Calculated properties

According to r²SCAN on r²SCAN+rVV10 geometries, a surface Ti atom (bonded to 8 Si, and to Cl and Si of the adsorbate; level with the adsorbate-free surface's top heavy atom; one of 2 alike) beside intact adsorbed SiCl2 on bare C54-TiSi2(001) (coverage 0.64 per nm²) (remark: the thin slab distorts; the surface is metastable, as it has a lower form; at best metastable, as a reacted form is lower) has a Ti Bader charge (ground state) of 1.26 e and a Bader atomic charge q(Ti) in the core-hole final state, hole charge counted of 0.86 e. According to r²SCAN on r²SCAN+rVV10 geometries, a Ti atom (in C8H20N2Ti; bonded to 2 N, and to 2 O of the surface) of the adsorbed product of the step O-H* + O-Ti(NEt2)3* → (O)2Ti(NEt2)2* + HNEt2 (earlier: Ti(NEt2)4 binds at O-H and loses NEt2 as HNEt2) on hydroxylated anatase TiO2(001), with 4.7 terminal OH per nm² (coverage 0.78 per nm²) (remark: the real surface's full reconstruction is left out; the product may have lower forms) has a Ti Bader charge (ground state) of 2.13 e, a Bader atomic charge q(Ti) in the core-hole final state, hole charge counted of 1.89 e and a Bader electron gain ΔN of the adsorbate in response to core ionization (overestimates the transferred charge) of 0.50.